## the reaction NH3* + F* → NH2* + HF* on Si/Ti-terminated C54-TiSi2(131) (axes a < b < c)
r2SCAN+rVV10//rev-vdW-DF2 results
remark: not checked against measurements
reaction energy (each species adsorbed separately): 1.57 eV

## surface reaction CCHC(ads) → CHC(ads) + C(ads) on nitrogen-covered Rh(111) (6.0 N atoms/nm²), surface cell area 1.01 nm²
r2SCAN+rVV10//rev-vdW-DF2 results
remark: not checked against measurements; the layer has a lower arrangement that the search missed; the slab's lower magnetic state isn't used
reaction energy (each species adsorbed separately): 0.65 eV

## SiH4* + I* → SiH3* + HI* on Ti5Si3(0001) (Si/Ti termination)
rev-vdW-DF2 results
remark: not checked against measurements; the program warned about an electronic state
reaction energy (each species adsorbed separately): 2.40 eV

## Ir(CH2CHCH2)3(a) → Ir(CH2CHCH2)2(a) + CH2CHCH2(a) on the iridium (100) surface
RPBE//rev-vdW-DF2 results
remark: this method puts whole depositions too far uphill
reaction energy (each species adsorbed separately): -3.19 eV

## reaction Ni(cyclo[C(CHCH3)CHCHCHCH])(EtCp)* → Ni(EtCp)* + cyclo[C(CHCH3)CHCHCHCH]* on Ni/Si-terminated NiSi(010) (axes b < a < c)
optB88-vdW//rev-vdW-DF2 results
remark: this method puts whole depositions too far uphill; an adsorbate's ring lies on the surface, and has nearly left its metal
reaction energy (each species adsorbed separately): -1.47 eV

## adsorbate-free InAs(110), etch step (*As)(*Br)InBr2 → the surface without it + InBr3(g) (InBr3 leaving; once the site has reacted with 3 Br2), 1.57 nm² surface cell
r2SCAN+rVV10 results
remark: not checked against measurements
reaction energy (to the separated products): 1.43 eV

## CH3C(CH3)NH(ads) → CH3C(CH3)N(ads) + H(ads) on Al-terminated NiAl(100)
RPBE//rev-vdW-DF2 results
remark: not checked against measurements
reaction energy (each species adsorbed separately): -0.37 eV

## the reaction PtHF5* → PtF5* + H* on Pt(111)
r2SCAN+rVV10//rev-vdW-DF2 results
remark: this method puts whole depositions too far uphill
reaction energy (each species adsorbed separately): -0.29 eV

## the reaction Co(tmeda)Cl2* → Co(tmeda)Cl* + Cl* on Co/Si-terminated CoSi2(110), tmeda: tetramethylethylenediamine
optB88-vdW//rev-vdW-DF2 results
remark: this method puts whole depositions too far uphill
reaction energy (each species adsorbed separately): -0.60 eV

## (2×1)-reconstructed Ge(100) surface with each dimer atom capped by a single Cl, etch step (*Ge)GeCl3 + HF(g) → *GeH + GeCl3F(g) (HF breaking the last Ge-Ge back bond; once the site has reacted with 2 Cl2), 1.28 nm² surface cell
RPBE//r2SCAN+rVV10 results
remark: not checked against measurements; includes the strain of a crowded layer; may include the relief of strain in an etched pit
reaction energy (from the separated reactants to the separated products): -2.70 eV

## reaction Al(CH3)2(Cp)* → Al(CH3)2* + (Cp)* on Al/Cu-terminated θ-CuAl2(101)
RPBE//rev-vdW-DF2 results
remark: this method puts whole depositions too far uphill
reaction energy (each species adsorbed separately): -0.13 eV

## amorphous HfAl2O5, reaction Hf-O + H2 → Hf-H + H-O of one molecule with one Hf-O bond, at one 2.11 Å bond picked as typical, with the attacked Hf bonded to 7 O, and the leaving O to 2 Al and 1 Hf at angles of 100° and 101° to the bond
r2SCAN+rVV10 results
remark: this method missed its lab check on reaction energies; a learned potential made the glass; other bonds change too; the search is unsure in glasses with a metal; the attacked bond doesn't fully break
reaction energy (from the free gas and the empty glass, negative if favourable): 2.23 eV

## amorphous Y2Si2O7, reaction Si-O + NH3 → Si-NH2 + H-O of one molecule with one Si-O bond, at one 1.65 Å bond picked for a low product, with the attacked Si bonded to 4 O, and the leaving O to 1 Si and 2 Y at angles of 92° and 122° to the bond
rev-vdW-DF2 on r2SCAN+rVV10 geometries results
remark: the same calculation in r2SCAN+rVV10 missed its lab check on reaction energies; a learned potential made the glass; other bonds change too; the search is unsure in glasses with a metal
reaction energy (from the free gas and the empty glass, negative if favourable): 0.16 eV

## Si(111) terminated with one F per outermost Si atom, etch step (*Si)3SiF + NF3(g) → (*Si)2SiF2 + *Si(NF2) (NF3 breaking the Si-Si back bond), 1.15 nm² surface cell
HSE06-D3(BJ)//r2SCAN+rVV10 with a ωB97M-V cluster correction results
remark: not checked against measurements; a ligand bridges two atoms, which the equation doesn't show; other bonds change too
reaction energy (from the separated reactants to the product): -0.85 eV

## adsorbate-free monoclinic ZrO2(001), etch step *Zr + *OH + HBr(g) → *Zr-Br + H2O(g) (HBr turning OH into H2O; once the site has reacted with 1 HBr), 1.07 nm² surface cell
RPBE//r2SCAN+rVV10 results
remark: not checked against measurements; other bonds change too; the surface is metastable, as it has a lower form
reaction energy (from the separated reactants to the separated products): 0.06 eV
reaction energy (from the separated reactants to the adsorbed products, before desorption): -0.70 eV
desorption energy of the gaseous product: 0.76 eV

## reaction Zr(Cp)* → Zr* + (Cp)* on Al-terminated D023-ZrAl3(110)
RPBE//rev-vdW-DF2 results
remark: this method puts whole depositions too far uphill
reaction energy (each species adsorbed separately): 2.03 eV

## reaction H2* → 2 H* on Ru(0001) precovered with 2.5 MeCp per nm², surface cell area 1.59 nm²
rev-vdW-DF2 results
remark: not checked against measurements; an adsorbed state may be short-lived
reaction energy (each species adsorbed separately): -0.84 eV

## the reaction AlHF* → AlH* + F* on Al/Ru-terminated RuAl(110)
RPBE//rev-vdW-DF2 results
remark: this method puts whole depositions too far uphill
reaction energy (each species adsorbed separately): 1.66 eV

## CH2OH(ads) → CHOH(ads) + H(ads) on Al-terminated Ni2Al3(10-11)
RPBE//rev-vdW-DF2 results
remark: not checked against measurements
reaction energy (each species adsorbed separately): 0.45 eV